First-principles data

Within r2SCAN, Hf$_{0.5}$Zr$_{0.5}$O$_{2}$:Sb (6.25 cat%) in the monoclinic P21/c phase with compensating V_O on 1.56% of sites (stress-free, Hf$_{15}$Zr$_{15}$Sb$_{2}$O$_{63}$ SQS supercell, one configuration) (remark: not checked against measurements) is found to have an orientationally averaged ε$_{∞}$ of 4.82. Within optB86b-vdW on r²SCAN geometries, a Si$_\text{C}$ center in TiC (Fm$\bar{3}$m, #225) (remark: not checked against measurements) is found to have an E$_{sol}$(Si), μ_Si = E$_{bulk}$(Si), μ$_{C}$ = E(diamond) of 3.28 eV. the reaction CF$_{3}$OO(g) + e⁻ → O⁺(g) + CF$_{3}$O⁻(g) + e⁻ (parent molecule: trifluoromethylperoxyl radical) was studied in CCSD(T)//ωB97X-D3(BJ) (remark: not checked against measurements), where its thermochemical reaction threshold ΔE(0 K) equals 11.55 eV. LaPt (Cmcm, #63) was studied in PBEsol + Boltzmann transport (remark: the same calculation in r2SCAN missed its lab check), where its EMFP at 295 K, ∥ a (ρλ product / phonon-limited resistivity) equals 6.91 nm, its EMFP at 295 K, ∥ b (ρλ product / phonon-limited resistivity) equals 7.12 nm, its c-axis electron mean free path at 295 K, ρλ/ρ$_{ph}$ equals 7.16 nm, its current-weighted electron MFP along a at 295 K equals 7.54 nm, its current-weighted average electronic mean free path in the b direction at 295 K equals 7.64 nm and its current-weighted electron mean free path along the c axis at 295 K equals 7.43 nm. In (single atom) / pristine free-standing graphene was studied in r²SCAN+rVV10 (remark: not checked against measurements), where its E$_{b}$ for penetration through the sheet, from the landing site equals 11.90 eV. Within r2SCAN, a V$_\text{O}$ center in cubic Y$_{2}$O$_{3}$ (defect charge of 0) (remark: leaves out electrons in basins with no nucleus) is found to have an average Bader charge of 2 Y atoms 2.3 Å from the defect center (lower-valued of 2 types at that distance) of 1.94 e, a partial charge q from Bader analysis of one Y atom 2.3 Å away from the defect center, the higher in signed value of 2 types there of 2.02 e, a net Bader charge of one yttrium atom located 2.4 Å from the centre of the defect of 2.06 e, a mean Bader charge on 4 O atoms at 2.9 Å from the defect centre of -1.48 e, a net Bader charge of one oxygen atom located 3.1 Å from the centre of the defect of -1.49 e and a mean Bader charge on 4 O atoms at 3.5 Å from the defect centre of -1.47 e. Within r²SCAN + transition-state theory with r²SCAN vibrations, the Ni vacancy on Ni-terminated δ-Ni2Si(100) (ideal cut, lowest-energy termination) (remark: this method missed its lab check on pure metals' adatoms) is found to have a log10 D$_{defect}$ (cm²/s) at 300 °C, ∥ [010] of -11.2, a log10 of the surface diffusion coefficient for mass transport times layer thickness, δD_s in cm³/s, at 100 °C along [010] for the stoichiometric crystal of -27.1, a log10 of the surface diffusion coefficient for mass transport times layer thickness, δD_s in cm³/s, at 300 °C along [010] for the stoichiometric crystal of -21.2 and a log10 of the surface diffusion coefficient for mass transport times layer thickness, δD_s in cm³/s, at 400 °C along [010] for the stoichiometric crystal of -19.6. (Mg, Mo)-codoped w-GaN with Mg on 6.25% and Mo on 2.08% of cation sites (stress-free, Ga$_{44}$Mg$_{3}$MoN$_{48}$ SQS supercell, one configuration, monodomain) was studied in HSE06 (remark: the same calculation in r2SCAN+rVV10 missed its lab check), where its piezoelectric coefficient d$_{33}$ equals 3.0 pm/V, its piezoelectric coefficient d$_{31}$ equals -1.5 pm/V, its piezoelectric coefficient d$_{15}$ equals -2.9 pm/V and its d$_{33}$,f of a substrate-clamped film along the c axis equals 2.19 pm/V. the reaction O2* → 2 O* on Ru/Si-terminated CsCl-type RuSi(110) was studied in rev-vdW-DF2 (remark: not checked against measurements), where its reaction energy with each species adsorbed separately equals -3.71 eV. A C atom (in C10H9Ru; bonded to H, 2 C and Ru; one of 9 alike) of the adsorbed product of the step RuCp2 → C10H9Ru* + H* (RuCp2 dissociates at a C-H bond of a ring) on (2×2)-O_fcc/Ir(111) at θ_O = 0.25 (θ = 0.98 nm⁻²) was studied in r²SCAN ΔSCF on r²SCAN+rVV10 geometries (remark: not checked against measurements; the product may have lower forms), where its work-function-corrected C 1s BE shift (adsorbate-free surface Φ added) relative to C bonded to H, 2 C and Ru in gas-phase Ru(C5H5)2 equals -0.08 eV, its initial-state part of the C 1s shift (relative to C bonded to H, 2 C and Ru in gaseous RuCp2, after adding the adsorbate-free surface's work function) equals 1.72 eV and its final-state (screening) part of the C 1s shift (relative to C bonded to H, 2 C and Ru in gaseous RuCp2, after adding the adsorbate-free surface's work function) equals -1.80 eV. Within rev-vdW-DF2//r²SCAN+rVV10, the reaction [C5H9O2]* + MoO2Cl2 → Cl* + [C5H9O2]MoO2Cl at a full inhibitor layer of pivalic acid (bound by tBuCOOH + NH2* → C5H9O2* + NH3; 3.4 per nm²), less one molecule per cell, on amorphous Si3N4 with 4.3 NH2 and 4.3 NH per nm² (1.16 nm² cell) (remark: not checked against measurements; its edge-sharing tetrahedra may be unusually reactive; one patch of a glass that a learned potential made; the slab has a lower form) is found to have an E(adsorbed products) − E(separated reactants) of -0.11 eV and a reaction energy from the separated reactants to the separated products of 0.29 eV. Rh vacancy in Rh2Si (Pnma) was studied in PBEsol + transition-state theory with r²SCAN vibrations (remark: the same calculation in r2SCAN missed its lab check on diffusion in compounds), where its log10(D$_{defect}$,b / cm² s⁻¹) at 300 °C equals -11.1. A Zn atom (bonded to 4 O; to 5 O without the defect; 2.36 Å from the defect) at an O vacancy (charge +2; the missing O was bonded to 2 Ga and 3 Zn; nearest metals Zn at 2.1 Å, Ga at 2.2 Å, Zn at 2.4 Å, Zn at 2.4 Å and Ga at 2.8 Å) in amorphous InGaZnO4 of low density (5.53 g/cm³) was studied in r2SCAN (remark: such values missed their lab check; a learned potential made the glass; includes a lasting rearrangement of the glass), where its ⁶⁷Zn C_Q equals 15.5 MHz and its quadrupole asymmetry parameter η equals 0.64. The reaction SiMe3(NEt2) → C7H18NSi* + H* (by C-H scission; SiMe3(NEt2) = (diethylamino)trimethylsilane) on Cu(111) (clean surface) (cell footprint 0.88 nm²) was studied in rev-vdW-DF2//r²SCAN+rVV10 (remark: not checked against measurements), where its E(adsorbed products) − E(separated reactants) equals -0.09 eV. the gas-phase dissociative ionization e⁻ + ZrCl3(NEtMe) → ZrCl2(NEtMe) + Cl⁺ + 2 e⁻ was studied in r²SCAN-D4//ωB97X-D3(BJ) (remark: not checked against measurements), where its thermochemical reaction threshold ΔE(0 K) equals 18.07 eV. A Zn atom (neighbours O at 1.89, 1.92 and 1.96 Å; nearest metal Zn at 2.75 Å; 1.67 Å from the defect) at an O vacancy (charge +1; the missing O was bonded to 1 In and 3 Zn; nearest metals Zn at 1.3 Å, Zn at 1.7 Å, Zn at 2.3 Å, In at 2.6 Å and Zn at 3.3 Å) in amorphous In-Zn oxide (In:Zn = 1:5) was studied in LAK on r²SCAN geometries (remark: not checked against measurements; a learned potential made the glass; it may ionize in a larger cell; the isotropic part lacks core polarization; this form is never the stable one in HSE06), where its isotropic part of the ⁶⁷Zn hyperfine interaction equals 191 MHz, its ⁶⁷Zn hyperfine principal value (smallest in magnitude) equals 180 MHz, its intermediate-magnitude principal value of the ⁶⁷Zn hyperfine tensor equals 181 MHz and its principal ⁶⁷Zn HFCC (largest in magnitude) equals 213 MHz. the gas-phase reaction Ca(OEt)2 → CaH(OEt) + MeCHO was studied in transition-state theory on CCSD(T)//PBE0-D3(BJ) (remark: not checked against measurements; the saddle lies below the separated products), where its log10 k∞ (s⁻¹) at 200 °C equals -6.2, its log10 k∞ (s⁻¹) at 300 °C equals -1.8 and its log10 k∞ (s⁻¹) at 400 °C equals 1.3. N on O's site in alpha-quartz GeO2 (P3121) (charge 0, spin 1/2, about C1 symmetry, nucleus: O with 2 Ge at 1.74 to 1.75 Å, 2.84 Å from the atom with the most spin) was studied in HSE06, where its ¹⁷O Fermi contact term equals -0.33 MHz, its ¹⁷O dipolar hyperfine coupling T (A∥ = a$_{iso}$ + 2T) equals -2.53 MHz, its electric quadrupole interaction constant eQV_zz/h of O-17 equals -7.44 MHz, its η equals 0.55, its spin density integrated over the atom's Voronoi cell equals 0.011 electrons and its p-projected spin magnetization within the atom's PAW sphere equals 0.010 electrons. Within HSE06 on r²SCAN+rVV10 geometries, the noncentrosymmetric orthorhombic Pca2₁ polymorph of Hf$_{0.5}$Zr$_{0.5}$O$_{2}$ ((001) film, biaxial strain ε = +1%, one Hf$_{16}$Zr$_{16}$O$_{64}$ quasirandom cell, lowest-lying unconstrained +P to −P path found, 32 f.u.) (remark: the saddle is unconfirmed) is found to have a calculated E$_{g}$ (at the transition state) of 5.8 eV. the step Co(CH$_{2}$CHCH$_{2}$)(CO)$_{3}$* + H* → Co(CO)$_{3}$* + CH$_{3}$CHCH$_{2}$* on CoSi$_{2}$(111) with Si termination was studied in harmonic transition-state theory on RPBE//rev-vdW-DF2 (remark: an adsorbed state has a lower form, perhaps behind a barrier; the path may rise further; a lower path, on which other bonds change too, may exist; only an estimate, as no saddle converged), where its lg(k$_{f}$/s⁻¹) at 200 °C, site-normalised, unit coverages equals 0.1, its lg(k$_{f}$/s⁻¹) at 300 °C, site-normalised, unit coverages equals 2.3 and its lg(k$_{f}$/s⁻¹) at 400 °C, site-normalised, unit coverages equals 3.8. CH* → C* + H* on Al/Sc-terminated Al$_{3}$Sc(111) was studied in RPBE//rev-vdW-DF2 (remark: not checked against measurements; an adsorbed atom has sunk below the surface), where its reaction energy with each species adsorbed separately equals -0.20 eV. Al$_{0.67}$Sc$_{0.33}$N in the flat-layer P6_3/mmc-type hexagonal structure (planarity imposed), 8.33% of cation sites occupied by Ga (epitaxial constraint: wurtzite-phase (0001), biaxial strain -1%, single quasirandom configuration, Al$_{28}$Sc$_{16}$Ga$_{4}$N$_{48}$) was studied in HSE06 on r²SCAN+rVV10 geometries (remark: not checked against measurements), where its ΔE relative to the wurtzite film equals 313.8 meV per formula unit. Within r²SCAN+rVV10, the (0001) surface of ruthenium with a quarter monolayer of oxygen in a (2×2) array of hcp hollows, following uptake of 4.0 fluorine atoms per square nanometer (simulation cell with a 1.01 nm² cross-section parallel to the surface) (remark: from a provisional projection) is found to have a mean ICOHP per F-Ru bond, added F with 1 Ru neighbors of -3.88 eV and an ICOBI bond index of the F–Ru bonds, averaged over added F with Ru coordination number 1 of 0.44. Within r²SCAN+rVV10, a parallel bilayer of HfSe2 on ZrSe2 with its upper layer shifted 5/6 of the cell's long diagonal from AbC CaB stacking (sites lettered from the bottom, anions in capitals, strained to a common lattice, AbC AbC is at 1/3) (remark: not checked against measurements) is found to have a bilayer energy minus that of the AbC AbC stacking sequence of 58.04 meV per unit cell, a van der Waals gap (distance between facing atomic planes) of 3.495 Å and a potential step ΔV (upper minus lower vacuum) of 31.8 mV.